First-principles data

r2SCAN+rVV10 gives polar o-Hf0.5Zr0.5O2 with 3.12% of the cations replaced by Cd and 1.56% of the O sites left vacant as compensation (0 GPa, one Zr16Hf15CdO63 quasirandom supercell, lowest of the unconstrained ferroelectric switching paths found, 32 formula units) (remark: not checked against measurements) a polarization switching barrier of 45.8 meV per formula unit.
r2SCAN+rVV10 predicts that Sc- and Nb-codoped o-ZrO2 (Pca2₁), Sc at 6.25% and Nb at 6.25% of the cation sublattice (at zero stress, one Zr28Sc2Nb2O64 SQS realization, spatially uniform switching, roles of polar and spacer layers exchanged) (remark: not checked against measurements; another path to the same state is lower) has a polarization switching barrier of 94.1 meV per formula unit.
r2SCAN+rVV10 predicts that polar o-ZrO2 with 3.12% of the cations replaced by Sr and 1.56% of the O sites left vacant as compensation (uniform switching with polar-spacer interchange, (001) film, ε_biax = 0%, one quasirandom Zr31SrO63 cell) (remark: not checked against measurements) has a polarization switching barrier of 46.5 meV per formula unit, an energy of the polarization-reversed state with respect to the starting state, for a fixed dopant arrangement of 21.4 meV per formula unit and a c-axis spontaneous polarization, half the polarization change on switching of 48.9 μC/cm².
HSE06 on r2SCAN+rVV10 geometries gives Gd- and Ta-codoped o-Hf0.5Zr0.5O2 (Pca2₁), Gd at 12.5% and Ta at 12.5% of the cation sublattice (0 GPa, one Hf12Zr12Gd4Ta4O64 quasirandom supercell, lowest of the unconstrained ferroelectric switching paths found, 32 formula units) (remark: not checked against measurements; the saddle is unconfirmed; may be too low) a polarization switching barrier of 12.7 meV per formula unit.
DFT (PBEsol) predicts that polar orthorhombic (space group No. 29, Pca2_1) HfO2 containing W on 6.25% of cation sites and compensating cation-site vacancies on 3.12% of cation sites (0 GPa, one Hf29W2O64 quasirandom supercell, lowest of the unconstrained ferroelectric switching paths found, 32 formula units) (remark: not checked against measurements) has a polarization switching barrier of 46.5 meV per formula unit.
r2SCAN+rVV10 gives wurtzite AlN co-doped with Mg (16.7% of cation sites) and Ta (8.33% of cation sites) ((0001) film, -3% biaxial strain, Al36Mg8Ta4N48 SQS cell, homogeneous polarization switching via the h-BN-like structure) (remark: not checked against measurements) a polarization switching barrier of 564.7 meV per formula unit, an energy of the polarization-reversed state with respect to the starting state, for a fixed dopant arrangement of 6.3 meV per formula unit and a c-axis spontaneous polarization, half the polarization change on switching of 142.6 μC/cm².
DFT-LDA predicts that polar orthorhombic (Pca21) HfO2 with Al on 12.5% of the cation sites and Ta on 12.5% of the cation sites (stress-free, one quasi-random Hf24Al4Ta4O64 cell, lowest unconstrained path found for polarization reversal in 32 formula units) (remark: not checked against measurements; the path passes a structure below both polar states) has a polarization switching barrier of 23.9 meV per formula unit.
HSE06 on r2SCAN+rVV10 geometries gives polar o-HfO2 with 3.12% of the cations replaced by Ca and 1.56% of the O sites left vacant as compensation (+3% biaxially strained (001) film, disorder represented by a single Hf31CaO63 SQS, concerted polarization flip via Pbcm as the oxygens pass between cations from one side of their plane to the other) (remark: not checked against measurements) a polarization switching barrier of 209.4 meV per formula unit.
HSE06 on r2SCAN+rVV10 geometries predicts that the polar o-phase of HfO2 (Pca2₁) ((011) film, ε_biax = 0%, homogeneous ferroelectric switching with a tetragonal intermediate structure) (remark: not checked against measurements) has a polarization switching barrier of 81.6 meV per formula unit.
DFT (PBEsol) predicts that polar orthorhombic (Pca21) Hf0.5Zr0.5O2 with Mg on 3.12% of the cation sites and compensating vacancies on 1.56% of the O sites ((111) film at 0% biaxial strain, one quasi-random Zr16Hf15MgO63 cell, lowest unconstrained path found for polarization reversal in 32 formula units) (remark: not checked against measurements; its saddle is one of uniform reversal) has a polarization switching barrier of 43.1 meV per formula unit.
HSE06 on r2SCAN+rVV10 geometries gives polar orthorhombic (space group No. 29) ZrO2 co-substituted with Gd (6.25% of cation sites) and Ti (3.12% of cation sites) plus compensating O-site vacancies (1.56% of O sites) (at zero stress, one Zr29Gd2TiO63 SQS realization, spatially uniform switching, roles of polar and spacer layers exchanged) (remark: not checked against measurements) a polarization switching barrier of 20.8 meV per formula unit.
r2SCAN meta-GGA gives polar o-Hf0.5Zr0.5O2 with 6.25% of the cations replaced by La and 1.56% of the O sites left vacant as compensation ((001) film biaxially strained by -3%, one Hf15Zr15La2O63 SQS, P reversal in 32 f.u., lowest path found, path unconstrained) (remark: not checked against measurements; the path passes a structure below both polar states) a polarization switching barrier of 24.8 meV per formula unit.
r2SCAN meta-GGA gives polar orthorhombic (space group No. 29) ZrO2 co-substituted with Y (6.25% of cation sites) and Ce (3.12% of cation sites) plus compensating O-site vacancies (1.56% of O sites) (at zero stress, one Zr29Y2CeO63 SQS realization, spatially uniform switching, roles of polar and spacer layers exchanged) (remark: not checked against measurements) a polarization switching barrier of 31.6 meV per formula unit, an energy of the polarization-reversed state with respect to the starting state, for a fixed dopant arrangement of 18.8 meV per formula unit and a c-axis spontaneous polarization, half the polarization change on switching of 43.1 μC/cm².
r2SCAN+rVV10 gives wurtzite Al0.83Sc0.17N with compensating vacancies on 2.08% of the cation sites and compensating vacancies on 2.08% of the N sites (stress-free, one quasi-random Al39Sc8N47 cell, uniform polarization reversal through the layered hexagonal structure) (remark: not checked against measurements) a polarization switching barrier of 117.0 meV per formula unit and an energy of the polarization-reversed state with respect to the starting state, for a fixed dopant arrangement of 2.7 meV per formula unit.
DFT (PBEsol) predicts that polar o-HfO2 with 3.12% of the cations replaced by Pb and 1.56% of the O sites left vacant as compensation (at zero stress, one Hf31PbO63 SQS realization, spatially uniform switching, roles of polar and spacer layers exchanged) (remark: not checked against measurements; another path to the same state is lower) has a polarization switching barrier of 93.3 meV per formula unit.
r2SCAN+rVV10 predicts that wz-Al0.75Sc0.25N with a cation-site Gd concentration of 4.17% (0 GPa, one Al34Sc12Gd2N48 quasirandom supercell, lowest of the unconstrained ferroelectric switching paths found, 48 formula units) (remark: not checked against measurements) has a polarization switching barrier of 72.1 meV per formula unit.
r2SCAN meta-GGA predicts that aluminum-substituted HfO2 in the ferroelectric o-phase (Pca21) with a cation doping level of 6.25%, a compensating vacancy concentration of 1.56% of O sites and sequential dopant filling of adjacent (001) cation layers (lowest unconstrained ferroelectric switching pathway identified for 32 f.u., Hf30Al2O63 supercell, zero external stress) (remark: not checked against measurements) has a polarization switching barrier of 53.4 meV per formula unit.
DFT-LDA gives Al- and Nb-codoped o-HfO2 (Pca2₁), Al at 12.5% and Nb at 12.5% of the cation sublattice (stress-free, one Hf24Al4Nb4O64 SQS, homogeneous ferroelectric reversal, oxygen shifting across the cation planes via the Pbcm phase) (remark: not checked against measurements) a polarization switching barrier of 136.0 meV per formula unit, an energy of the polarization-reversed state with respect to the starting state, for a fixed dopant arrangement of 3.7 meV per formula unit and a c-axis spontaneous polarization, half the polarization change on switching of 77.2 μC/cm².
r2SCAN+rVV10 predicts that polar orthorhombic (Pca21) Hf0.5Zr0.5O2 with Sc on 6.25% of the cation sites and compensating vacancies on 1.56% of the O sites ((111) film at -2% biaxial strain, one quasi-random Hf15Zr15Sc2O63 cell, lowest unconstrained path found for polarization reversal in 32 formula units) (remark: not checked against measurements) has a polarization switching barrier of 29.1 meV per formula unit.
RPA@r2SCAN on r2SCAN+rVV10 geometries gives the polar o-phase of ZrO2 (Pca2₁) ((001) film, biaxial strain ε = 0%, uniform switching, spacer layer becoming polar and polar layer becoming spacer) (remark: not checked against measurements) a polarization switching barrier of 48.1 meV per formula unit.
HSE06 on r2SCAN+rVV10 geometries gives polar orthorhombic (Pca21) ZrO2 with Ba on 3.12% of the cation sites and compensating vacancies on 1.56% of the O sites ((001) film at +3% biaxial strain, one quasi-random Zr31BaO63 cell, lowest unconstrained path found for polarization reversal in 32 formula units) (remark: not checked against measurements) a polarization switching barrier of 46.0 meV per formula unit.
HSE06 on r2SCAN+rVV10 geometries predicts that polar orthorhombic (Pca21) Hf0.5Zr0.5O2 with Ge on 6.25% of the cation sites ((001) film at -1% biaxial strain, one quasi-random Hf15Zr15Ge2O64 cell, uniform polarization reversal through the tetragonal structure) (remark: not checked against measurements) has a polarization switching barrier of 33.6 meV per formula unit.
HSE06 on r2SCAN+rVV10 geometries predicts that wz-Al0.67Sc0.33N with a cation-site Ga concentration of 16.7% ((0001) film, +3% biaxial strain, Al24Sc16Ga8N48 SQS cell, homogeneous polarization switching via the h-BN-like structure) (remark: not checked against measurements) has a polarization switching barrier of 108.6 meV per formula unit.
DFT-LDA gives wurtzite ZnO with Be on 41.7% of the cation sites (stress-free, one quasi-random Zn28Be20O48 cell, lowest unconstrained path found for polarization reversal in 48 formula units) (remark: not checked against measurements) a polarization switching barrier of 58.6 meV per formula unit.